First-principles data

Compound  Symmetry  System  Method  Remark  Result
Co–ligand bond scission in Co(CH₃N(CH₃)CH₂CHN(CH₃)CH₃)* forming Co* and CH₃N(CH₃)CH₂CHN(CH₃)CH₃* on CoSi₂(111) with Si termination  -  -  rev-vdW-DF2  -  TS Co···N distance (bond cleavage) 3.21 Å; rigid-slab imaginary frequency at the first-order saddle point, given as a positive number 202 cm-1; q_Bader(ads) at the TS -0.76 e; E_ZPE(TS) − E_ZPE(IS) -0.08 eV
appearance of H⁺ from gaseous RhH₃ under electron impact (co-products: RhH₂ + 2 e⁻)  -  -  ωB97M-V//ωB97X-D3(BJ)  not checked against measurements  thermochemical threshold E_th(0 K) 16.25 eV
wurtzite ZnO co-doped with Li (25% of cation sites) and Sc (25% of cation sites)  -  stress-free, Zn₂₄Li₁₂Sc₁₂O₄₈ SQS supercell, one configuration, monodomain  r²SCAN+rVV10  not checked against measurements  elastic constant C11 151 GPa; elastic constant C12 105 GPa; elastic constant C13 103 GPa; elastic constant C33 86 GPa; elastic constant C44 56 GPa
Ga₂O₃ (amorphous)  -  O atom (neighbours Ga at 1.86 Å (which has 4 O), Ga at 1.90 Å (4 O), Ga at 1.94 Å (5 O)), melt-quench model no. 4, without defects, 1 eV smearing, energy calibration from the experimental ZnO peak position  LAK with a full core hole on r²SCAN geometries  such values missed their lab check; a learned potential made the glass  oxygen K-edge photoabsorption onset (defined by σ reaching 0.25 Mb) 533.23 eV; O K-edge absorption centroid position in the 528–548 eV window 538.36 eV; 1st peak energy in O K-XANES (of 2 peaks) 534.7 eV; position of the 2nd of 2 oxygen K-edge absorption peaks 537.2 eV
OH-terminated α-cristobalite SiO₂(101) bearing 4.9 single Si–OH groups per square nanometer  -  N atom (in C10H31N5Ta; bonded to H, 2 C and Ta) of reacted Ta(NMe2)5 (turned into C10H31N5Ta (with H from the slab, on O)), areal coverage of 0.61 per square nanometer  PBEsol ΔSCF on r²SCAN+rVV10 geometries  not checked against measurements; other products may be lower  core-level N 1s binding-energy shift (relative to N bonded to 2 C and Ta in gaseous Ta(NMe2)5, the mean over its unlike such atoms) 2.11 eV
C + Pd system (two neutral atoms in free space)  -  lowest-energy electronic state found  scalar-relativistic r²SCAN  -  HOMO energy at 0.45 Å -4.64 eV; HOMO energy at 0.5 Å -4.59 eV; HOMO energy at 0.6 Å -3.47 eV; HOMO energy at 0.7 Å -3.92 eV; HOMO energy at 0.8 Å -4.02 eV; HOMO energy at 0.9 Å -4.16 eV
Si0.5Ge0.5(100)-(2×1), with one H on each dimer atom  -  etch step (*Ge)2SiH2 → the surface without it + SiH2(g) (SiH2 leaving; once the site has reacted with 1 H2), at the Si that starts bonded to H at 1.49, H at 1.49, Ge at 2.38 and Ge at 2.38 Å, whose 2.38 Å bond breaks, 1.22 nm² cell  HSE06-D3(BJ)//r²SCAN+rVV10  r2SCAN+rVV10 missed its lab check on barriers; no saddle was found; one random arrangement of the alloy  forward barrier height ΔE‡ 4.54 eV
the reaction SiHF2* → SiHF* + F* on Si-terminated hexagonal MoSi2(10-11)  -  -  RPBE//rev-vdW-DF2  the surface itself rearranges; a pose with a barely broken bond is lower; the top lies below the separated reactants or products  E_a from the adsorbed reactant -0.09 eV
bare Mo(110)  -  Mo(CO)6 adsorbed on a full inhibitor layer of butylamine (bound by BuNH2 → C4H10N* + ½ H2; 5.9 per nm²), less one molecule per cell,, 1.54 nm² cell, gas at 10 Pa  transition-state theory on optB88-vdW//r²SCAN+rVV10  not checked against measurements; it binds more strongly between the inhibitors; its electronic state is in doubt; with estimated vibrations  log10 θ_eq of the intact molecule at 250 °C, neglecting reactions -7.0
ScAl7N8  Cm  Ti on Al's site, an ordered alloy, on the 2a site with 4 N neighbours at a mean 1.91 Å  DFT-HSE06  less sure for a partly filled d or f shell; the host's gap may be too narrow; this method missed its lab check  donor level (+/0) above E_v 3.48 eV; donor level (+/0) below E_c 1.90 eV; acceptor level (0/-) above E_v 4.73 eV; acceptor level (0/-) below E_c 0.65 eV
Ag + Tl system (two neutral atoms in free space)  -  lowest-energy electronic state found  scalar-relativistic r²SCAN  -  excitation energy from the lowest to the next electron configuration found at 0.6 Å 0.61 eV; excitation energy from the lowest to the next electron configuration found at 0.7 Å 0.93 eV; excitation energy from the lowest to the next electron configuration found at 1 Å 0.62 eV; excitation energy from the lowest to the next electron configuration found at 1.1 Å 0.33 eV; excitation energy from the lowest to the next electron configuration found at 1.3 Å 0.83 eV; excitation energy from the lowest to the next electron configuration found at 1.4 Å 0.13 eV
aqueous Si-Ge scission with HF₂⁻ as the etching species (SiH(GeH₃)(OH)-GeH₃ cluster for SiGe)  -  3 additional explicit H₂O, etchant at 1 mol L⁻¹, associative reaction path  ωB97M-V/SMD//B3LYP-D4  this method missed its lab check; a lower path may exist; ωB97M-V's barriers for Ge and SiGe are far above those from measured etch rates  Gibbs free energy barrier at 25 °C (largest rise from the reactants or any preceding minimum) 47.0 kJ mol⁻¹; base-10 logarithm of the per-bond Eyring rate in s⁻¹ at 25 °C and an etchant concentration of 1 mol L⁻¹ 4.6; log_10 of the second-order transition-state theory rate constant per bond in M⁻¹ s⁻¹ (25 °C, dilute limit) 4.6
single Pd atom adsorbed on a suspended 2H-MoSe₂ monolayer  -  -  DFT-HSE06  the defect holds the carrier little better than the perfect sheet does; such values missed their lab check  acceptor level (0/-) above E_v 2.21 eV; acceptor level (0/-) below E_c -0.23 eV; CTL (0/-1) w.r.t. vacuum -3.52 eV
gallium-doped tetragonal ZrO₂ (space group P42/nmc) with Ga on 6.25% of its cation sites and compensating vacancies on 1.56% of its O sites  -  polar-phase (001) in-plane lattice, ε_∥ = -3%, this phase in its lowest-energy epitaxial orientation, single quasirandom Zr₃₀Ga₂O₆₃ supercell  DFT (LDA)  not checked against measurements  average high-frequency dielectric constant ε_∞ 5.49
antipolar o-Hf₀.₅Zr₀.₅O₂ (Pbca) with Ce substituted at 6.25% of the cation sites  -  polar-phase (001) in-plane lattice, ε_∥ = +1%, this phase in its lowest-energy epitaxial orientation, single quasirandom Hf₁₅Zr₁₅Ce₂O₆₄ supercell  r²SCAN+rVV10  -  effective number of nearest neighbors of O 3.4; mean bond distance of O to its bonded neighbours 2.154 Å
Sc + Pd system (two neutral atoms in free space)  -  lowest-energy electronic state found  scalar-relativistic r²SCAN  -  HOMO energy at 2 Å -3.54 eV
N(CH₃)₂-covered Al/Ni-terminated NiAl(110)  -  lateral cell area: 0.94 nm²  rev-vdW-DF2  -  work function at a coverage of 4.3 per nm² 3.81 eV; mean net charge per adsorbate from Bader analysis, coverage 4.3 per nm² -0.71 e; work function at a coverage of 5.3 per nm² 3.78 eV; mean net charge per adsorbate from Bader analysis, coverage 5.3 per nm² -0.78 e
Si-C bond breaking by OH⁻ in the water-solvated SiF₃-CH₃ cluster model of a low-permittivity organosilicate  -  2 additional explicit H₂O, etchant at 1 mol L⁻¹, associative reaction path  ωB97M-V/C-PCM//B3LYP-D4  this method missed its lab check  Gibbs free energy barrier at 25 °C (largest rise from the reactants or any preceding minimum) 142.3 kJ mol⁻¹; base-10 logarithm of the per-bond Eyring rate in s⁻¹ at 25 °C and an etchant concentration of 1 mol L⁻¹ -12.1
BN  F-43m, #216  carbon–vacancy defect pair (C_B–V_B), minimum-energy configuration at every charge state  DFT-HSE06  not checked against measurements  shift of the defect formation energy on -1.5% hydrostatic volume change, q = -2, Fermi level pinned at the valence band maximum 44 meV; shift of the defect formation energy on +1.5% hydrostatic volume change, q = -2, Fermi level pinned at the valence band maximum -56 meV; E_f(ε) − E_f(0) for charge state q = -2 with E_F at the VBM, biaxial strain ε = -2% in the (001) plane, most favorable orientation -189 meV; E_f(ε) − E_f(0) for charge state q = -2 with E_F at the VBM, biaxial strain ε = +2% in the (001) plane, most favorable orientation -574 meV; change in defect formation energy at -1% strain under uniaxial stress along [110] for charge state -2, most favorable orientation, Fermi level at the VBM -94 meV; change in defect formation energy at +1% strain under uniaxial stress along [110] for charge state -2, most favorable orientation, Fermi level at the VBM -152 meV
MgCp2 adsorbed on bare RuAl(110)  -  molecular adsorption, coverage 1.00 nm⁻²  rev-vdW-DF2  the same calculation in r2SCAN+rVV10 missed its lab check; partly dissociated, with a bond stretched by over 18%; at best metastable, as a reacted form is lower in r2SCAN+rVV10  adsorption energy (negative if bound) -1.75 eV
gas-phase dissociative ionization e⁻ + CHCl=CHCl → CHClCH + Cl⁺ + 2 e⁻  -  parent molecule: (Z)-1,2-dichloroethylene  CCSD(T)//ωB97X-D3(BJ)  -  thermochemical threshold E_th(0 K) 16.88 eV
a Si dangling bond (backed by two Si and one O) with added CH3 near the interface of HfO2/SiO2 on Si(001)  -  0.6 Å into the Si from interface 1, the upper (001) face of Si against SiO2  HISS  one site in one model; shallow levels aren't counted; a lower structure may be missing  equilibrium charge state for any Fermi level position in the Si gap 0.00 e
H-transfer step from adsorbed Rh(CH₂CHCH₂) to the Rh(111) surface, Rh(CH₂CHCH₂)* → Rh(CH₂CHCH)* + H*  -  -  rev-vdW-DF2  this method missed its lab check  E_a from the adsorbed reactant 0.58 eV
the gas-phase reaction PH2(OH) → PH + H2O  -  -  ωB97M(2)//PBE0-D3(BJ)  not checked against measurements; the products need a change of spin  ΔH‡ (298 K), one step 273.2 kJ mol⁻¹